First-principles data

An N atom (in C8H23HfN4; bonded to H, N and Hf; accepting an H bond from O) of the adsorbed product of the step O-Hf(NEtMe)3* + Me2NNH2 → O-Hf(NEtMe)2(NHNMe2)* + HNEtMe (earlier: Hf(NEtMe)4 binds at O-H and loses NEtMe as HNEtMe) on α-cristobalite SiO₂(101) surface with 4.9 single silanol groups per nm² (surface coverage 0.61 nm⁻²) was studied in HSE06 ΔSCF on r2SCAN+rVV10 geometries (remark: not checked against measurements; the product may have lower forms), where its core-level N 1s binding-energy shift (relative to N bonded to 2 H and N in gaseous Me2NNH2) equals -1.82 eV.